DFT results

Al₂PbMn in I4/mmm, keeping the MnGaAl₂ lattice by HSE (remark: doubtful) => lowest optical phonon at the zone centre (negative if imaginary) 113.2 cm⁻¹
MgBeSi₂As₄ in I-42m by r²SCAN => formation energy -0.29 eV per atom
SnSi₅C₆ in P3m1 by PET-OMAD-S (machine-learned potential) => bulk modulus 195 GPa
InZn₂Mg₄ in R-3m, keeping the Mg₄Au₂In lattice by BEEF-vdW => density of states within about 0.2 eV of the Fermi level 0.395 states/eV per atom